Crystal; Space group; Case; Theory; Remark; E_vac − E_VBM [eV]
AgNaO; F-43m, #216; (110) surface, 4.0-Å-thick slab; PBE+D3(BJ); -; 4.79
TiNiCl6; R3, #146; nanosheet, 1-layer; GGA-PBEsol; -; 6.88
zinc-blende aluminium phosphide; F-43m, #216; (110) surface, 7.7-Å-thick slab; LDA; -; 5.83
BN; Fmm2; sheet, 1 layer; WC; -; 5.98
Zn5MgO6; P31m, #157; (10-10) surface, 9.7-Å-thick slab; PBEsol+D3; -; 6.06
In2SeS; R3m, #160; nanosheet, 3 ML; HSE06@PBE; doubtful; 6.36
Al2InP3; Imm2, #44; (100) surface, 7.9-Å-thick slab; GGA-PBEsol; -; 5.62
Si3GeSn2; I-4m2, #119; (100) surface, hydrogen-terminated film, 4.1 Å thick; LDA; -; 4.88